Simulation summary

PET-OMAD-S (machine-learned potential) run on Mo4 Ti1 (0001) in R3̄m, film thickness 13.6 Å finished: specific surface energy = 3.03 J/m²
r2SCAN run on Hf2 Ni2 Ti1 (001) in Immm, film thickness 8.4 Å finished: specific surface energy = 2.25 J/m²
WC run on In1 Pd1 Zr6 (100) in I4/mmm, film thickness 6.6 Å (remark: doubtful: it includes the strain energy of another functional's geometry) finished: specific surface energy = 1.80 J/m²
r2SCAN+SOC run on pyroxene CaZnGe₂O₆ (001), film thickness 10.5 Å finished: specific surface energy = 0.94 J/m²
HISS run on Al4 Ir3 Pt1 (110) in P4/mmm, film thickness 8.2 Å (remark: doubtful: it includes the strain energy of another functional's geometry) finished: specific surface energy = 2.44 J/m²
HSE06 run on D019 WIr₃ (101̄1), film thickness 6.4 Å (remark: doubtful: it includes the strain energy of another functional's geometry) finished: specific surface energy = 3.62 J/m²
HSE06 run on Ga3 Pt1 Sr1 (100) in I4mm, film thickness 8.7 Å (remark: doubtful: it includes the strain energy of another functional's geometry) finished: specific surface energy = 0.91 J/m²
EAM (force field) run on Al4 Ni5 Zr1 (110) in P4/mmm, film thickness 6.1 Å finished: specific surface energy = 1.42 J/m²
optB86b-vdW run on Pd2AsTe in P-6m2, (11-20) surface, 9.9 Å film (remark: doubtful: it includes the strain energy of another functional's geometry) finished: specific surface energy = 0.80 J/m²
PBEsol run on Pt2AgB in R3m, (11-20) surface, 9.1 Å film finished: specific surface energy = 1.49 J/m²
PBEsol run on Ca1 Fe1 Sn3 (100) in I4mm, film thickness 7.1 Å (remark: doubtful: the cells may differ in a second way, such as a distortion that only some of them made, so their differences needn't come from the stated change) finished: specific surface energy = 0.80 J/m²
PBEsol run on NbWMn4 in P-3m1, (10-10) surface, 4.1 Å film (remark: doubtful) finished: specific surface energy = 3.53 J/m²
PBEsol run on In1 Se4 Sn3 (110) in P4/mmm, film thickness 14.8 Å finished: specific surface energy = 0.27 J/m²
r2SCAN+SOC run on TiAuAl in P-6m2, (11-20) surface, 10.9 Å film (remark: doubtful: it includes the strain energy of another functional's geometry) finished: specific surface energy = 1.82 J/m²
PET-OMat-S (machine-learned potential) run on Zr4ZnInC2 in P-6m2, (11-20) surface, 6.6 Å film finished: specific surface energy = 1.67 J/m²
HSE06 run on chalcopyrite BeGeAs₂ (110), film thickness 11.4 Å finished: specific surface energy = 0.92 J/m²
BEEF-vdW run on BaPtGe3 in I4mm, (100) surface, 6.8 Å film (remark: doubtful: it includes the strain energy of another functional's geometry) finished: specific surface energy = 0.69 J/m²
MACE-MPA-0 (machine-learned potential) run on pyrite-type RuS2 in Pa-3, (110) surface, 7.9 Å film finished: specific surface energy = 1.72 J/m²
PBEsol run on Hf2CuIn in I4/mmm, (100) surface, 8.8 Å film finished: specific surface energy = 1.80 J/m²
PBEsol run on Np2NSb in R-3m, (11-20) surface, 5.0 Å film finished: specific surface energy = 1.35 J/m²
r2SCAN run on ordered In₀.₂Ga₀.₂Al₀.₆As (010) in Cm, film thickness 6.1 Å finished: specific surface energy = 0.80 J/m²
optPBE-vdW run on Ga2 S1 Se2 (010) in Cm, film thickness 5.6 Å (remark: doubtful: it includes the strain energy of another functional's geometry) finished: specific surface energy = 0.48 J/m²
HSE06 run on In1 Ti3 (111) in Pm3̄m, film thickness 9.5 Å (remark: doubtful: it includes the strain energy of another functional's geometry) finished: specific surface energy = 1.77 J/m²
MACE-MPA-0+D3(BJ) (machine-learned potential) run on La1 O4 Ta1 (001) in I4₁/a, film thickness 11.5 Å finished: specific surface energy = 0.98 J/m²
HSE06 run on Nb8Mo in I4/mmm, (110) surface, 13.8 Å film (remark: doubtful: it includes the strain energy of another functional's geometry) finished: specific surface energy = 2.32 J/m²
r2SCAN+SOC run on ordered Hf₀.₅Zr₂.₅In₂ (110) in P4/mmm, film thickness 8.8 Å (remark: doubtful: it includes the strain energy of another functional's geometry) finished: specific surface energy = 1.46 J/m²
PET-MAD-S 1.6 (machine-learned potential) run on Al1 Ga1 Hf1 (100) in P4/nmm, film thickness 7.7 Å finished: specific surface energy = 1.75 J/m²
r2SCAN run on Ge1 Hf1 Mo1 (001) in Pnma, film thickness 16.5 Å finished: specific surface energy = 2.29 J/m²
HSE06 run on Pt3 Rh1 V2 (110) in Pmm2, film thickness 6.6 Å (remark: doubtful: it includes the strain energy of another functional's geometry) finished: specific surface energy = 2.21 J/m²
LDA+U run on LiMnF4 in P21/c, (010) surface, 7.0 Å film (remark: doubtful: it includes the strain energy of another functional's geometry) finished: specific surface energy = 0.64 J/m²
SOGGA run on P2 W1 (010) in C2/m, film thickness 9.4 Å (remark: doubtful: it includes the strain energy of another functional's geometry) finished: specific surface energy = 2.19 J/m²
PBEsol run on Cs1 H2 K1 Pd1 (110) in I4mm, film thickness 12.0 Å finished: specific surface energy = 0.16 J/m²